NpO<sub>2</sub> (Fm-3m) was studied in r²SCAN, where its magnetic moment equals 1.00 Bohr magnetons per atom. 1T-PtS<sub>2</sub> was studied in r²SCAN+D4, where its magnetic moment equals 0.00 Bohr magnetons per atom. Within HSE, La4O4Te3 (Amm2) is found to have a magnetic moment of 0.00 Bohr magnetons per atom. Within r²SCAN+rVV10, MgV4S5 (P-1) is found to have a magnetic moment of 0.00 Bohr magnetons per atom. Within HSEsol, CsInBr<sub>3</sub> (Fm-3m) is found to have a magnetic moment of 0.00 Bohr magnetons per atom. Ag<sub>2</sub>GeS<sub>3</sub> (Cc) was studied in r²SCAN, where its magnetic moment equals 0.00 Bohr magnetons per atom. LaBiO<sub>3</sub> (P2<sub>1</sub>/m) was studied in HSE, where its magnetic moment equals 0.00 Bohr magnetons per atom. Within r²SCAN+rVV10, zinc-blende CoSe is found to have a magnetic moment of 0.00 Bohr magnetons per atom. Within r²SCAN+rVV10, K<sub>2</sub>Mn<sub>4</sub>GeSe<sub>3</sub> (Amm2) is found to have a magnetic moment of 0.00 Bohr magnetons per atom. Within GGA-PBE, LaO<sub>2</sub> (Pa-3) is found to have a magnetic moment of 0.33 Bohr magnetons per atom. HS2O3Cl3 (P-1) was studied in r²SCAN+D4, where its magnetic moment equals 0.00 Bohr magnetons per atom. Sb<sub>3</sub>AsO<sub>6</sub> (R-3m) was studied in GGA-PBE, where its magnetic moment equals 0.00 Bohr magnetons per atom. Ag2SrSiTe4 (I222, No. 23) was studied in r²SCAN, where its magnetic moment equals 0.00 Bohr magnetons per atom. LiPrZnSb2 (P21/m) was studied in r²SCAN+rVV10 (remark: 4f moments left out), where its magnetic moment equals 0.00 Bohr magnetons per atom. LuOF (I41md) was studied in r²SCAN, where its magnetic moment equals 0.00 Bohr magnetons per atom. Within r²SCAN, Zr<sub>3</sub>Pd<sub>2</sub>CuAl<sub>3</sub> (P-62m) is found to have a magnetic moment of 0.00 Bohr magnetons per atom. PdSe2Br6 (P-1) was studied in r²SCAN+rVV10, where its magnetic moment equals 0.00 Bohr magnetons per atom. SrPt2As2 (P4/nmm) was studied in GGA-PBE, where its magnetic moment equals 0.00 Bohr magnetons per atom. Zr4Ni5Sn4 (R3m) was studied in GGA-PBE, where its magnetic moment equals 0.00 Bohr magnetons per atom. AcMnPO (P4/nmm) was studied in r²SCAN, where its magnetic moment equals 0.00 Bohr magnetons per atom. Within r²SCAN+rVV10, SrCd<sub>2</sub>As<sub>2</sub> (P-3m1) is found to have a magnetic moment of 0.00 Bohr magnetons per atom. Ti<sub>4</sub>Co<sub>2</sub>AgIn<sub>4</sub> (P2/m) was studied in r²SCAN, where its magnetic moment equals 0.00 Bohr magnetons per atom. Within r²SCAN, NiFe<sub>2</sub>OsO<sub>6</sub> (R3) is found to have a magnetic moment of 0.00 Bohr magnetons per atom. As<sub>2</sub>O<sub>3</sub> (Pnn2) was studied in r²SCAN, where its magnetic moment equals 0.00 Bohr magnetons per atom.